First-principles data

alpha-Al2O3, complex of Mg at the Al position and Zn at the Al position (Mg_Al–Zn_Al), charge 0, spin 1, about C1 symmetry, nucleus: O with 2 Al at 1.84 to 1.94 Å, 1 Zn at 1.93 Å and 1 Mg at 2.06 Å, 2.92 Å from the atom with the most spin by DD-PBE0 on HSE06 geometries -> ¹⁷O A_iso -16.2 MHz, anisotropic part b of the ¹⁷O hyperfine interaction (A∥ = a_iso + 2b) -32.3 MHz, ¹⁷O NQCC -9.02 MHz, N↑ − N↓ in the atom's Voronoi cell 0.394 electrons
α-quartz SiO2 (P3221), B on Si's site next to S on O's site, charge 0, spin 1/2, about C1 symmetry, nucleus: O with 2 Si at 1.61 Å, 3.02 Å from the atom with the most spin by DD-PBE0 on HSE06 geometries -> ¹⁷O A_iso -7.59 MHz, anisotropic part b of the ¹⁷O hyperfine interaction (A∥ = a_iso + 2b) -1.95 MHz, ¹⁷O NQCC -5.47 MHz, N↑ − N↓ in the atom's Voronoi cell 0.015 electrons